Calculated properties

Crystal & Case & Functional & Remark & Lowest resonant phonon-scattering frequency, sharp or broad, from the scattering phase shifts [THz] \\
\hline
zinc-blende silicon carbide & Co on the Si site (Co$_{Si}$), charge state +1 & PBEsol (partly with r²SCAN force constants) + T-matrix & not checked against measurements; the defect's scattering is probably a little low; a charged defect's resonance can depend on the cell's size; from a small supercell, whose images affect the defect strongly & 6.6 \\
c-silicon & As at an interstitial site (As$_{i}$), charge state +1 & r²SCAN + T-matrix & not checked against measurements & 2.1 \\